Simulation summary

Ga3Ir4MnCa2 (P-4m2, tetragonal); r²SCAN; magnitude of the Mn spin magnetic moment with spin-orbit coupling: 3.62 Bohr magnetons
Tl3Cr2PuTe6 (C2/m); r2SCAN+rVV10; magnitude of the Cr spin magnetic moment with spin-orbit coupling: 3.30 Bohr magnetons; magnitude of the Pu spin magnetic moment with spin-orbit coupling: 4.76 Bohr magnetons; magnitude of the Te spin magnetic moment with spin-orbit coupling: 0.14 Bohr magnetons; total m_s (with SOC): 10.92 μB per formula unit
RuBi2Ba3O9 (P-3c1, trigonal); r²SCAN; magnitude of the Ru spin magnetic moment with spin-orbit coupling: 1.63 Bohr magnetons
OsUB4 (Cmmm, orthorhombic); r²SCAN; magnitude of the U spin magnetic moment with spin-orbit coupling: 1.24 Bohr magnetons
PuAgZnAs2 (P3m1); r²SCAN; magnitude of the Pu spin magnetic moment with spin-orbit coupling: 4.67 Bohr magnetons; total m_s (with SOC): 4.85 μB per formula unit
NaBa2PuO6 (Fm-3m); r2SCAN+U; magnitude of the Pu spin magnetic moment with spin-orbit coupling: 1.11 Bohr magnetons
ReKF6 (R-3m, rhombohedral); r²SCAN; magnitude of the Re spin magnetic moment with spin-orbit coupling: 0.88 Bohr magnetons; total m_s (with SOC): 1.94 μB per formula unit
Cu2Bi5O12 (C2/m, monoclinic); r2SCAN+U; magnitude of the Cu spin magnetic moment with spin-orbit coupling: 0.97 Bohr magnetons; total m_s (with SOC): 5.00 μB per formula unit
AmBaCl6 (R-3, rhombohedral); r2SCAN+rVV10; magnitude of the Am spin magnetic moment with spin-orbit coupling: 4.92 Bohr magnetons; total m_s (with SOC): 4.87 μB per formula unit
Fe2TaTi (Fm-3m, cubic); r²SCAN; magnitude of the Ti spin magnetic moment with spin-orbit coupling: 0.64 Bohr magnetons; magnitude of the Ta spin magnetic moment with spin-orbit coupling: 0.38 Bohr magnetons; magnitude of the Fe spin magnetic moment with spin-orbit coupling: 1.40 Bohr magnetons; total m_s (with SOC): 1.07 μB per formula unit
CuPdCe2Sb4 (P-4m2, tetragonal); r2SCAN+rVV10; magnitude of the Ce spin magnetic moment with spin-orbit coupling: 0.83 Bohr magnetons
SnCrRu2 (Fm-3m, cubic); r²SCAN; magnitude of the Cr spin magnetic moment with spin-orbit coupling: 2.57 Bohr magnetons
SnPuCl5 (P21/m, monoclinic); r2SCAN+rVV10; magnitude of the Pu spin magnetic moment with spin-orbit coupling: 4.52 Bohr magnetons; total m_s (with SOC): 4.85 μB per formula unit
IrSnCrO6 (P42nm, tetragonal); r2SCAN+U; magnitude of the Cr spin magnetic moment with spin-orbit coupling: 2.31 Bohr magnetons; magnitude of the Ir spin magnetic moment with spin-orbit coupling: 0.67 Bohr magnetons; total m_s (with SOC): 1.16 μB per formula unit
OsY2KO6 (P21/c, monoclinic); r²SCAN; magnitude of the Os spin magnetic moment with spin-orbit coupling: 1.32 Bohr magnetons
NpKRb2F8 (I-4m2, tetragonal); r2SCAN+U; magnitude of the Np spin magnetic moment with spin-orbit coupling: 1.69 Bohr magnetons; total m_s (with SOC): 1.89 μB per formula unit
Pb2CuCl6 (P21/c); r2SCAN+U+rVV10; magnitude of the Cu spin magnetic moment with spin-orbit coupling: 0.59 Bohr magnetons; total m_s (with SOC): 1.00 μB per formula unit
AuNpP2O8 (P-1, triclinic); r2SCAN+U; magnitude of the Np spin magnetic moment with spin-orbit coupling: 1.78 Bohr magnetons; total m_s (with SOC): 1.88 μB per formula unit
VSn2Br6 (P21/c, monoclinic); r2SCAN+U+rVV10; magnitude of the V spin magnetic moment with spin-orbit coupling: 2.56 Bohr magnetons; total m_s (with SOC): 3.00 μB per formula unit
Zn3TaHf4 (P4/mmm, tetragonal); r²SCAN; magnitude of the Ta spin magnetic moment with spin-orbit coupling: 0.23 Bohr magnetons
PuThP2 (R-3m, rhombohedral); r²SCAN; magnitude of the Pu spin magnetic moment with spin-orbit coupling: 4.61 Bohr magnetons
BiPd8Mn2 (C2/m, monoclinic); r²SCAN; magnitude of the Mn spin magnetic moment with spin-orbit coupling: 4.15 Bohr magnetons
CrRaF4 (I4/mcm, tetragonal); r2SCAN+U; magnitude of the Cr spin magnetic moment with spin-orbit coupling: 3.03 Bohr magnetons
AuPt6Fe (P4/mmm, tetragonal); r²SCAN; magnitude of the Fe spin magnetic moment with spin-orbit coupling: 3.53 Bohr magnetons; total m_s (with SOC): 4.99 μB per formula unit